Calculated properties

| Compound | Symmetry | Case | expt. | Functional | Remark | Result |
|---|---|---|---|---|---|---|
| InAl4P4Sb | Imm2 | - | - | r²SCAN | - | average volume per atom 23.0 Å³ per atom |
| rhombohedral Ga$_5$Al$_2$As$_5$Sb$_2$ | R3m, rhombohedral | +1.5% uniaxial strain along [0001] | - | r²SCAN | - | average volume per atom 24.8 Å³ per atom |
| Ir2Rh3Ag | P3m1 | +0.75% uniaxial strain along [0001] | - | r²SCAN | - | electronic density of states near the Fermi level (within about 0.2 eV) 1.235 states/eV per atom; strain energy E$_s$ 0.707 meV/atom; uniaxial stress (tension positive) 2.129 GPa |
| cubic CuAlF$_4$ (copper aluminum fluoride) | P-43m, cubic | at 6 GPa | - | DFT-LDA | - | calculated electronic band gap 0.51 eV |
| SnO | Pca21 | -1.5% uniaxial strain along [100] | unstrained SnO (P4/nmm): smallest direct gap 2.27 eV | LAK | - | calculated smallest valence-to-conduction band gap at the same k-point 2.545 eV |
| orthorhombic BaTiO$_3$ (barium titanium oxide) | Amm2, orthorhombic | - | BaTiO3 (perovskite, P4mm): band gap 3.3 eV (approximate) | DD-RSH-CAM | - | calculated electronic band gap 5.04 eV |
| monoclinic Zr$_2$PtNiSi$_4$ (zirconium platinum nickel silicide) | Pm, monoclinic | +3% biaxial strain in the (100) plane | - | AM05 | - | electronic density of states near the Fermi level (within about 0.2 eV) 0.544 states/eV per atom |
| HfFeAl5 | P4/mmm | at 5 GPa | - | r²SCAN | - | average volume per atom 15.2 Å³ per atom |
| rhombohedral SnS$_2$ (tin sulfide) | R-3m, rhombohedral | +1% biaxial strain in the (10-10) plane | - | r²SCAN+D3(BJ) | - | strain energy E$_s$ 1.069 meV/atom; average in-plane stress (tensile positive) 0.807 GPa |
| cubic AsS | F-43m, cubic | - | AsS (α, P21/c): density 3.506 g/cm³ (292 K) | r²SCAN+D3(BJ) | - | calculated density 3.497 g/cm3; average nearest-neighbor distance 2.546 Å; lattice constant a 5.879 Å; shortest interatomic distance involving As 2.546 Å |
| K2Mn2STeSe | Cm, No. 8 | - | - | MACE-MPA-0 (machine-learned potential) | - | average volume per atom 30.0 Å³ per atom |
| trigonal intermetallic Sr$_6$Pt$_2$Au | P-31m, trigonal | +2.4% biaxial strain in the (0001) plane | - | optB88-vdW | doubtful: the k-mesh, or the interpolation on it, may be too coarse | electronic density of states near the Fermi level (within about 0.2 eV) 0.514 states/eV per atom |